First-principles data

At the DD-RSH-CAM level, interstitial Ta in beta-trisilicon tetranitride (remark: a lower state may be missing; a charge may not be stable; the carriers may be the host's own; this method missed its lab check) shows a most positive stable charge state of 4 e.
At the r2SCAN+rVV10 with HSE06 band edges level, In on the W site in 2H-tungsten(IV) selenide (remark: this method missed its lab check) shows a most positive stable charge state of 0.00 e and a q_min (lowest stable charge state) of -2 e.
According to r2SCAN with HSE06 band edges, La on the Ti site in rhombohedral barium metatitanate (remark: a further charge may be stable; this method missed its lab check) has a most positive stable charge state of 0.00 e and a q_min (lowest stable charge state) of -1 e.
At the r2SCAN+rVV10 with HSE06 band edges level, interstitial Si in 2H-moly disulfide (remark: a lower state may be missing) shows a most positive stable charge state of 2 e and a q_min (lowest stable charge state) of -2 e.
According to DD-RSH-CAM, Hf on Al's site in α-Al2O3 (R-3c) (remark: a further charge may be stable; this method missed its lab check) has a most positive stable charge state of 1 e.
At the HSE06 level, Ge on the Al site in zinc-blende aluminium antimonide (remark: this method missed its lab check) shows a most positive stable charge state of 1 e and a q_min (lowest stable charge state) of -1 e.
According to DD-RSH-CAM, interstitial Ru in wurtzite CdS (P63mc) (remark: a lower state may be missing; this method missed its lab check) has a most positive stable charge state of 3 e and a q_min (lowest stable charge state) of 0.00 e.
At the DD-RSH-CAM level, Ir on W's site in 2H-WS2 (P63/mmc) shows a most positive stable charge state of 1 e and a q_min (lowest stable charge state) of -1 e.
According to DD-RSH-CAM, Sr on the C site in 3C-carborundum (remark: a further charge may be stable) has a most positive stable charge state of 4 e and a q_min (lowest stable charge state) of 0.00 e.
According to DD-RSH-CAM, Zn on As's site in As2Se3 (C2/m) (on the 4i site with 6 Se neighbours at a mean 2.68 Å) (remark: this method missed its lab check) has a most positive stable charge state of 0.00 e and a q_min (lowest stable charge state) of -1 e.
According to HSE06, P on the Ti site in tetragonal perovskite lead(II) titanate (remark: this method missed its lab check) has a most positive stable charge state of 1 e and a q_min (lowest stable charge state) of -1 e.
At the DD-RSH-CAM level, C on O's site in HfZrO4 (P-1) (an ordered alloy, on the 2i site with 1 Hf + 2 Zr + 1 O neighbours at a mean 2.20 Å) (remark: a further charge may be stable) shows a most positive stable charge state of 6 e and a q_min (lowest stable charge state) of -2 e.
According to DD-RSH-CAM, Sn on the Ti site in anatase (titanium(IV) oxide) (remark: the carriers may be the host's own; a charge may not be stable) has a most positive stable charge state of 2 e.
According to DD-RSH-CAM, interstitial P in zinc-blende ZnSe (F-43m) (remark: a lower state may be missing; a further charge may be stable; this method missed its lab check) has a most positive stable charge state of 3 e and a q_min (lowest stable charge state) of -1 e.
At the DD-RSH-CAM level, Mo on the Al site in CuAu-ordered Ga0.5Al0.5As (P-4m2) (ordered phase of the alloy) shows a most positive stable charge state of 1 e and a q_min (lowest stable charge state) of -1 e.
According to r2SCAN+rVV10 with HSE06 band edges, Si on the N site in h-boron nitride (remark: a further charge may be stable; this method missed its lab check) has a most positive stable charge state of 3 e and a q_min (lowest stable charge state) of -1 e.
At the r2SCAN+rVV10 with HSE06 band edges level, interstitial Si in zinc-blende indium monophosphide (remark: a lower state may be missing) shows a most positive stable charge state of 2 e.
At the HSE06 level, Bi on In's site in zinc-blende InAs (F-43m) (remark: a charge may not be stable; a lower state may be missing; a further charge may be stable; this method missed its lab check) shows a most positive stable charge state of 2 e.
At the DD-RSH-CAM level, Ni on the Zr site in t-zirconium(IV) oxide (remark: a further charge may be stable; this method missed its lab check) shows a most positive stable charge state of 6 e and a q_min (lowest stable charge state) of -4 e.
At the HSE06 level, interstitial Cl in c-elemental silicon (remark: a lower state may be missing; this method missed its lab check) shows a most positive stable charge state of 1 e and a q_min (lowest stable charge state) of 0.00 e.
According to r2SCAN+rVV10 with HSE06 band edges, Zr on Sn's site in alpha-SnO (P4/nmm) (remark: a further charge may be stable; this method missed its lab check) has a most positive stable charge state of 1 e and a q_min (lowest stable charge state) of 0.00 e.
According to HSE06, interstitial Na in cubic boron monoarsenide (F-43m) (remark: a lower state may be missing; this method missed its lab check) has a most positive stable charge state of 1 e and a q_min (lowest stable charge state) of 0.00 e.
According to DD-RSH-CAM, Ca on the Ga site in rhombohedral ZnInGaO4 (IGZO) (R3m) (remark: a lower state may be missing; the carriers may be the host's own; a charge may not be stable; a further charge may be stable; this method missed its lab check) has a most positive stable charge state of 1 e.
According to r2SCAN with HSE06 band edges, Cr on the Ge site in tetragonal ordered Ge0.25Si0.75 (P-4m2) (ordered phase of the alloy) (remark: a further charge may be stable; a charge may not be stable; this method missed its lab check) has a most positive stable charge state of 0.00 e and a q_min (lowest stable charge state) of -1 e.
According to HSE06, K on the Mg site in rock-salt magnesium monoxide (remark: a further charge may be stable; not checked against measurements) has a most positive stable charge state of 0.00 e and a q_min (lowest stable charge state) of -1 e.
At the HSE06 level, H adsorbed on free-standing single-layer 2H-MoSe2 shows a maximum stable charge state of 1 e and a q_min (stable charge states) of -1 e.
According to r2SCAN with HSE06 band edges, P on the Zr site in tetragonal ZrSiO4 (zirconium(IV) silicate) (I41/amd) (remark: a further charge may be stable; this method missed its lab check) has a most positive stable charge state of 1 e.
At the HSE06 level, Zr on the In site in monoclinic ordered In0.125Al0.875N (Cm) (ordered phase of the alloy) (remark: a lower state may be missing; a further charge may be stable; this method missed its lab check) shows a most positive stable charge state of 1 e and a q_min (lowest stable charge state) of 0.00 e.
At the r2SCAN+rVV10 with HSE06 band edges level, interstitial H in cubic ordered In0.75Al0.25As (P-43m) (ordered phase of the alloy) (remark: a lower state may be missing) shows a most positive stable charge state of 1 e and a q_min (lowest stable charge state) of -1 e.
At the HSE06 level, interstitial Na in zinc-blende InSb (F-43m) (remark: a lower state may be missing; this method missed its lab check) shows a most positive stable charge state of 1 e and a q_min (lowest stable charge state) of 0.00 e.
At the HSE06 level, Mo on the Ce site in ceria (ceric oxide) (remark: a further charge may be stable) shows a most positive stable charge state of 2 e and a q_min (lowest stable charge state) of 0.00 e.
At the DD-RSH-CAM level, Ga on Ge's site in alpha-quartz GeO2 (P3121) (remark: this method missed its lab check) shows a most positive stable charge state of 3 e and a q_min (lowest stable charge state) of -1 e.